DFT results

Task: estimate the r2SCAN meta-GGA result for tetragonal SnCrPdO₆ [P4₂nm, tetragonal].
Answer: frequency-pressure slope of the highest phonon mode 5.6 cm-1/GPa, Gruneisen parameter of the highest phonon mode 1.67, minimum mode Grüneisen parameter for frequencies at or above 50 cm-1 -7.1 and B 227 GPa